{"compound": "the gas-phase dissociative ionization e⁻ + TeEtF → TeF⁺ + C2H5 + 2 e⁻", "method": "r2SCAN-D4//ωB97X-D3(BJ)", "remark": "not checked against measurements", "thermodynamic energy threshold E_thr at 0 K [eV]": 11.15}
{"compound": "gas-phase dissociative electron attachment e⁻ + SiMe(OEt)3 → Si(OEt)3 + CH3⁻", "method": "r2SCAN-D4//ωB97X-D3(BJ)", "remark": "not checked against measurements", "thermodynamic energy threshold E_thr at 0 K [eV]": 3.92}
{"compound": "gas-phase dissociative ionization e⁻ + In(iPr)3 → In(iPr)2 + iPr⁺ + 2 e⁻", "method": "r2SCAN-D4//ωB97X-D3(BJ)", "remark": "not checked against measurements", "thermodynamic energy threshold E_thr at 0 K [eV]": 9.27}
{"compound": "the gas-phase dissociative ionization e⁻ + Ti(NH2)2 → Ti(NH2)⁺ + NH2 + 2 e⁻", "method": "PBE0-D3(BJ)//ωB97X-D3(BJ)", "remark": "not checked against measurements", "thermodynamic energy threshold E_thr at 0 K [eV]": 10.23}
{"compound": "gas-phase dissociative ionization e⁻ + AlH2(OSiMe3) → AlH2⁺ + OSiMe3 + 2 e⁻", "method": "ωB97M-V//ωB97X-D3(BJ)", "remark": "not checked against measurements", "thermodynamic energy threshold E_thr at 0 K [eV]": 12.79}
{"compound": "the gas-phase dissociative ionization e⁻ + GaO → Ga⁺ + O + 2 e⁻", "method": "CCSD(T)//ωB97X-D3(BJ)", "remark": "not checked against measurements", "thermodynamic energy threshold E_thr at 0 K [eV]": 10.11}
{"compound": "gas-phase dissociative electron attachment e⁻ + SnH2(NMe2)2 → SnH2(NMe2)⁻ + NMe2", "method": "B2GP-PLYP-D3(BJ)//ωB97X-D3(BJ)", "remark": "not checked against measurements", "thermodynamic energy threshold E_thr at 0 K [eV]": 0.66}
{"compound": "the gas-phase dissociative ionization e⁻ + AlMe3(py) → AlMe2(py)⁺ + CH3 + 2 e⁻", "system": "py: pyridine", "method": "PBE0-D3(BJ)//ωB97X-D3(BJ)", "remark": "not checked against measurements", "thermodynamic energy threshold E_thr at 0 K [eV]": 7.96}
{"compound": "the gas-phase ion-pair formation e⁻ + GaCl2(OSiH3) → GaCl(OSiH3)⁺ + Cl⁻ + e⁻", "method": "PBE0-D3(BJ)//ωB97X-D3(BJ)", "remark": "not checked against measurements", "thermodynamic energy threshold E_thr at 0 K [eV]": 8.46}
{"compound": "gas-phase ion-pair formation e⁻ + NtBu → tBu⁻ + N⁺ + e⁻", "system": "parent molecule: tert-butylnitrene", "method": "CCSD(T)//ωB97X-D3(BJ)", "remark": "not checked against measurements", "thermodynamic energy threshold E_thr at 0 K [eV]": 17.50}
{"compound": "gas-phase dissociative ionization e⁻ + HfCpH → HfCp + H⁺ + 2 e⁻", "method": "ωB97M-V//ωB97X-D3(BJ)", "remark": "not checked against measurements; a ground state's spin is unsure; spin-contaminated; a structure keeps a stray imaginary mode", "thermodynamic energy threshold E_thr at 0 K [eV]": 16.55}
{"compound": "polar dissociation of an isolated TaFCl molecule to TaCl⁺ and F⁻ by electron impact", "method": "ωB97M-V//ωB97X-D3(BJ)", "remark": "not checked against measurements; a ground state's spin is unsure", "thermodynamic energy threshold E_thr at 0 K [eV]": 10.72}